Relaxed structures from a DFT study of HI adsorbed on Si-terminated tetragonal WSi2(112) precovered with 4.8 Cl per nm²

They can include metastable forms and reference structures, such as a clean host or a free molecule. Learned potentials proposed many of the starting structures, and made any amorphous part.

A slab (Cl6HISi60W24), relaxed in rev-vdW-DF2 with the first 48 atoms held:
92
Lattice="12.8777 0 0 -3.2607 9.6582 0 0 0 25" pbc="T T F"
Si 3.079 3.092 6
Si 9.518 3.092 6
Si -0.154 6.311 6
Si 6.285 6.311 6
Si 3.051 9.531 6
Si 9.49 9.531 6
Si 5.51 2.3 6.67
Si 11.949 2.3 6.67
Si 2.276 5.519 6.67
Si 8.715 5.519 6.67
Si -0.957 8.739 6.67
Si 5.482 8.739 6.67
W 1.479 1.485 7.322
W 7.918 1.485 7.322
W 4.685 4.705 7.322
W 11.124 4.705 7.322
W 1.451 7.924 7.322
W 7.89 7.924 7.322
Si 3.887 0.671 7.973
Si 10.326 0.671 7.973
Si 0.654 3.89 7.973
Si 7.093 3.89 7.973
Si 3.86 7.109 7.973
Si 10.299 7.109 7.973
Si 3.085 3.098 8.643
Si 9.524 3.098 8.643
Si -0.148 6.317 8.643
Si 6.29 6.317 8.643
Si 3.057 9.537 8.643
Si 9.496 9.537 8.643
W 5.493 2.283 9.294
W 11.932 2.283 9.294
W 2.26 5.503 9.294
W 8.699 5.503 9.294
W -0.973 8.722 9.294
W 5.465 8.722 9.294
Si 1.462 1.468 9.946
Si 7.901 1.468 9.946
Si 4.668 4.688 9.946
Si 11.107 4.688 9.946
Si 1.435 7.907 9.946
Si 7.874 7.907 9.946
Si 3.893 0.676 10.616
Si 10.332 0.676 10.616
Si 0.66 3.896 10.616
Si 7.099 3.896 10.616
Si 3.866 7.115 10.616
Si 10.304 7.115 10.616
W 9.522 3.097 11.249
W -0.151 6.315 11.25
W 3.053 9.536 11.25
W 3.08 3.093 11.27
W 6.29 6.319 11.254
W 9.496 9.538 11.263
Si 5.496 2.309 11.878
Si 11.954 2.299 11.882
Si 2.283 5.509 11.875
Si 8.714 5.523 11.872
Si -0.96 8.748 11.88
Si 5.483 8.741 11.872
Si 1.465 1.476 12.805
Si 7.888 1.455 12.78
Si 4.647 4.665 12.837
Si 11.091 4.676 12.778
Si 1.422 7.895 12.773
Si 7.868 7.904 12.794
W 10.342 0.694 13.142
W 7.118 3.913 13.137
W 3.882 7.135 13.137
W 10.32 7.128 13.142
W 3.914 0.688 13.162
W 0.67 3.917 13.158
Si 9.469 3.058 13.856
Si -0.2 6.271 13.852
Si 6.248 6.273 13.862
Si 3.024 9.475 13.858
Si 9.456 9.503 13.881
Si 3.038 3.046 13.956
Si 5.696 2.249 14.483
Si 11.91 2.42 14.501
Si 2.275 5.642 14.471
Si 8.774 5.563 14.487
Si -0.861 8.724 14.488
Si 5.539 8.785 14.49
Cl 5.972 2.145 16.548
Cl 11.647 2.409 16.573
Cl 8.749 5.528 16.572
Cl 2.187 5.909 16.553
Cl -0.879 8.462 16.586
Cl 5.501 8.751 16.574
H 2.702 1.04 17.326
I 2.434 2.658 17.354

A slab (Cl6HISi60W24), relaxed in rev-vdW-DF2 with the first 48 atoms held:
92
Lattice="12.8777 0 0 -3.2607 9.6582 0 0 0 25" pbc="T T F"
Si 3.079 3.092 6
Si 9.518 3.092 6
Si -0.154 6.311 6
Si 6.285 6.311 6
Si 3.051 9.531 6
Si 9.49 9.531 6
Si 5.51 2.3 6.67
Si 11.949 2.3 6.67
Si 2.276 5.519 6.67
Si 8.715 5.519 6.67
Si -0.957 8.739 6.67
Si 5.482 8.739 6.67
W 1.479 1.485 7.322
W 7.918 1.485 7.322
W 4.685 4.705 7.322
W 11.124 4.705 7.322
W 1.451 7.924 7.322
W 7.89 7.924 7.322
Si 3.887 0.671 7.973
Si 10.326 0.671 7.973
Si 0.654 3.89 7.973
Si 7.093 3.89 7.973
Si 3.86 7.109 7.973
Si 10.299 7.109 7.973
Si 3.085 3.098 8.643
Si 9.524 3.098 8.643
Si -0.148 6.317 8.643
Si 6.29 6.317 8.643
Si 3.057 9.537 8.643
Si 9.496 9.537 8.643
W 5.493 2.283 9.294
W 11.932 2.283 9.294
W 2.26 5.503 9.294
W 8.699 5.503 9.294
W -0.973 8.722 9.294
W 5.465 8.722 9.294
Si 1.462 1.468 9.946
Si 7.901 1.468 9.946
Si 4.668 4.688 9.946
Si 11.107 4.688 9.946
Si 1.435 7.907 9.946
Si 7.874 7.907 9.946
Si 3.893 0.676 10.616
Si 10.332 0.676 10.616
Si 0.66 3.896 10.616
Si 7.099 3.896 10.616
Si 3.866 7.115 10.616
Si 10.304 7.115 10.616
W 3.082 3.097 11.256
W 9.522 3.097 11.258
W -0.15 6.317 11.256
W 6.288 6.316 11.255
W 3.055 9.537 11.257
W 9.493 9.536 11.256
Si 5.509 2.302 11.877
Si 11.947 2.302 11.877
Si 2.276 5.521 11.877
Si 8.716 5.52 11.877
Si -0.957 8.741 11.877
Si 5.481 8.741 11.876
Si 1.452 1.46 12.795
Si 7.892 1.462 12.794
Si 4.657 4.679 12.794
Si 11.096 4.68 12.799
Si 1.425 7.9 12.795
Si 7.864 7.899 12.792
W 3.908 0.693 13.145
W 10.346 0.693 13.148
W 0.675 3.912 13.145
W 7.113 3.913 13.146
W 3.88 7.131 13.145
W 10.319 7.133 13.144
Si 3.041 3.057 13.871
Si 9.48 3.058 13.876
Si -0.191 6.277 13.872
Si 6.247 6.275 13.869
Si 3.015 9.496 13.873
Si 9.453 9.495 13.871
Si 12.007 2.344 14.492
Si 5.552 2.357 14.493
Si 2.326 5.571 14.492
Si 8.755 5.585 14.492
Si -0.91 8.793 14.492
Si 5.537 8.78 14.486
Cl 5.526 2.33 16.575
Cl 11.991 2.317 16.575
Cl 2.303 5.545 16.576
Cl 8.725 5.581 16.571
Cl 5.507 8.71 16.581
Cl -0.938 8.769 16.576
H 8.853 1.386 17.912
I 8.783 2.403 19.184

A slab (Cl6HISi60W24), relaxed in rev-vdW-DF2 with the first 48 atoms held:
92
Lattice="12.8777 0 0 -3.2607 9.6582 0 0 0 25" pbc="T T F"
Si 3.079 3.092 6
Si 9.518 3.092 6
Si -0.154 6.311 6
Si 6.285 6.311 6
Si 3.051 9.531 6
Si 9.49 9.531 6
Si 5.51 2.3 6.67
Si 11.949 2.3 6.67
Si 2.276 5.519 6.67
Si 8.715 5.519 6.67
Si -0.957 8.739 6.67
Si 5.482 8.739 6.67
W 1.479 1.485 7.322
W 7.918 1.485 7.322
W 4.685 4.705 7.322
W 11.124 4.705 7.322
W 1.451 7.924 7.322
W 7.89 7.924 7.322
Si 3.887 0.671 7.973
Si 10.326 0.671 7.973
Si 0.654 3.89 7.973
Si 7.093 3.89 7.973
Si 3.86 7.109 7.973
Si 10.299 7.109 7.973
Si 3.085 3.098 8.643
Si 9.524 3.098 8.643
Si -0.148 6.317 8.643
Si 6.29 6.317 8.643
Si 3.057 9.537 8.643
Si 9.496 9.537 8.643
W 5.493 2.283 9.294
W 11.932 2.283 9.294
W 2.26 5.503 9.294
W 8.699 5.503 9.294
W -0.973 8.722 9.294
W 5.465 8.722 9.294
Si 1.462 1.468 9.946
Si 7.901 1.468 9.946
Si 4.668 4.688 9.946
Si 11.107 4.688 9.946
Si 1.435 7.907 9.946
Si 7.874 7.907 9.946
Si 3.893 0.676 10.616
Si 10.332 0.676 10.616
Si 0.66 3.896 10.616
Si 7.099 3.896 10.616
Si 3.866 7.115 10.616
Si 10.304 7.115 10.616
W 3.082 3.097 11.261
W 9.521 3.097 11.255
W -0.151 6.316 11.253
W 6.289 6.317 11.256
W 3.054 9.537 11.255
W 9.495 9.537 11.259
Si 5.507 2.303 11.877
Si 11.95 2.301 11.877
Si 2.278 5.518 11.876
Si 8.714 5.522 11.876
Si -0.959 8.742 11.878
Si 5.482 8.741 11.876
Si 1.455 1.462 12.8
Si 7.89 1.46 12.793
Si 4.656 4.68 12.802
Si 11.095 4.679 12.787
Si 1.423 7.898 12.788
Si 7.864 7.902 12.797
W 3.909 0.69 13.149
W 10.345 0.694 13.145
W 0.673 3.914 13.15
W 7.114 3.913 13.143
W 3.88 7.133 13.142
W 10.32 7.13 13.144
Si 3.04 3.058 13.885
Si 9.478 3.058 13.868
Si -0.196 6.274 13.864
Si 6.247 6.277 13.87
Si 3.015 9.495 13.87
Si 9.456 9.496 13.877
Si 5.571 2.342 14.49
Si 11.974 2.37 14.49
Si 2.294 5.614 14.488
Si 8.767 5.568 14.491
Si -0.882 8.76 14.493
Si 5.523 8.799 14.491
Cl 5.605 2.309 16.574
Cl 11.871 2.353 16.582
Cl 8.743 5.541 16.576
Cl 2.255 5.672 16.566
Cl -0.895 8.658 16.572
Cl 5.495 8.774 16.576
I 2.021 2.355 18.634
H 3.409 2.113 19.451

A slab (Cl6HISi60W24), relaxed in rev-vdW-DF2 with the first 48 atoms held:
92
Lattice="12.8777 0 0 -3.2607 9.6582 0 0 0 25" pbc="T T F"
Si 3.079 3.092 6
Si 9.518 3.092 6
Si -0.154 6.311 6
Si 6.285 6.311 6
Si 3.051 9.531 6
Si 9.49 9.531 6
Si 5.51 2.3 6.67
Si 11.949 2.3 6.67
Si 2.276 5.519 6.67
Si 8.715 5.519 6.67
Si -0.957 8.739 6.67
Si 5.482 8.739 6.67
W 1.479 1.485 7.322
W 7.918 1.485 7.322
W 4.685 4.705 7.322
W 11.124 4.705 7.322
W 1.451 7.924 7.322
W 7.89 7.924 7.322
Si 3.887 0.671 7.973
Si 10.326 0.671 7.973
Si 0.654 3.89 7.973
Si 7.093 3.89 7.973
Si 3.86 7.109 7.973
Si 10.299 7.109 7.973
Si 3.085 3.098 8.643
Si 9.524 3.098 8.643
Si -0.148 6.317 8.643
Si 6.29 6.317 8.643
Si 3.057 9.537 8.643
Si 9.496 9.537 8.643
W 5.493 2.283 9.294
W 11.932 2.283 9.294
W 2.26 5.503 9.294
W 8.699 5.503 9.294
W -0.973 8.722 9.294
W 5.465 8.722 9.294
Si 1.462 1.468 9.946
Si 7.901 1.468 9.946
Si 4.668 4.688 9.946
Si 11.107 4.688 9.946
Si 1.435 7.907 9.946
Si 7.874 7.907 9.946
Si 3.893 0.676 10.616
Si 10.332 0.676 10.616
Si 0.66 3.896 10.616
Si 7.099 3.896 10.616
Si 3.866 7.115 10.616
Si 10.304 7.115 10.616
W 9.521 3.097 11.249
W -0.151 6.314 11.246
W 3.081 3.095 11.27
W 6.29 6.319 11.254
W 3.053 9.537 11.253
W 9.496 9.538 11.265
Si 5.499 2.305 11.877
Si 11.955 2.297 11.88
Si 2.28 5.513 11.875
Si 8.713 5.524 11.873
Si -0.961 8.746 11.883
Si 5.484 8.741 11.873
Si 1.462 1.469 12.814
Si 7.888 1.456 12.781
Si 4.651 4.674 12.816
Si 11.089 4.677 12.773
Si 1.422 7.892 12.782
Si 7.868 7.905 12.799
W 10.342 0.696 13.144
W 7.115 3.914 13.138
W 3.882 7.135 13.136
W 10.321 7.126 13.142
W 3.914 0.686 13.161
W 0.669 3.918 13.154
Si -0.198 6.263 13.848
Si 3.034 3.049 13.934
Si 9.465 3.061 13.855
Si 6.247 6.276 13.864
Si 3.022 9.482 13.864
Si 9.46 9.501 13.89
Si 5.646 2.286 14.476
Si 11.896 2.437 14.489
Si 2.293 5.629 14.481
Si 8.768 5.57 14.489
Si -0.822 8.688 14.503
Si 5.527 8.798 14.49
Cl 2.242 5.871 16.547
Cl 5.888 2.227 16.566
Cl 11.635 2.491 16.576
Cl 8.74 5.534 16.573
Cl -0.772 8.357 16.567
Cl 5.492 8.768 16.575
I 2.056 2.256 17.349
H 3.637 1.873 17.517
